At the r2SCAN molecular dynamics level, one impact of a neutral 25 eV Ar atom on p(2×2)-reconstructed clean Si(100) with buckled dimers (normally incident, aimed 1.79 Å from a top-layer Si atom and 0.84 Å from one 1.4 Å deep, substrate temperature 0 K, depths relative to the highest substrate atom, negative above it) (remark: one trajectory, not a mean) shows a kinetic energy of the impinging particle at a simulation time of 1.2 fs of 24.99 eV, a kinetic energy of the impinging particle at a simulation time of 7.1 fs of 24.89 eV, a kinetic energy of the impinging particle at a simulation time of 13 fs of 24.44 eV, a kinetic energy of the impinging particle at a simulation time of 19.1 fs of 23.07 eV, a kinetic energy of the impinging particle at a simulation time of 25.4 fs of 20.19 eV and a kinetic energy of the impinging particle at a simulation time of 32.3 fs of 15.92 eV.